Formula & Space group & Case & Method & Volume [Å³ per atom] \\
\hline
GaTaOCl₄ & C2 & - & vdW-DF2 & 24.9 \\
NaSrInF$_6$ & #149 & - & HSE & 16.2 \\
Ba$_2$Sb & #139 & - & r²SCAN+SOC & 43.4 \\
LaMg$_6$In$_2$ & #123 & - & PBEsol+U & 24.4 \\
Sr$_2$Ru$_4$Si$_3$Ge & #38 & - & PET-OMat-S (machine-learned potential) & 18.8 \\
TiPtSi & #216 & - & rev-vdW-DF2 & 17.0 \\
Cd$_2$Hg$_3$Zn$_3$Se$_8$ & #156 & - & r²SCAN+rVV10 & 26.3 \\
VIrCo & #194 & +1.5% equibiaxial strain in (0001) & HSE & 12.3 \\
Ba$_2$MgMoO$_6$ & #225 & - & r²SCAN & 13.3 \\
Sr$_2$Zn$_2$Sb$_2$O & #194 & - & GGA-PBEsol & 23.5 \\
Sr$_2$ZnCdO$_2$Te$_2$ & #8 & - & BEEF-vdW & 26.4 \\
BeZnPbTe3 & Cc & - & SevenNet-l3i5 (machine-learned potential) & 31.5 \\